Calculated properties

| formula | symmetry | case | theory | result |
|---|---|---|---|---|
| bcc iron | - | Ni at a substitutional site, 3.12% Ni-doped | PBE | density of states within about 0.4 eV of the Fermi level 0.945 states/eV per atom; spin polarisation near the Fermi level 16.52 %; net spin moment of the cell 71.44 μB; largest spin moment on one atom 2.351 μB |
| TaMo3S8 | Imm2, orthorhombic | Sb-on-S substitution (site 1 of 4), 12.5% Sb-doped | vdW-DF2 | density of states within about 0.4 eV of the Fermi level 0.502 states/eV per atom |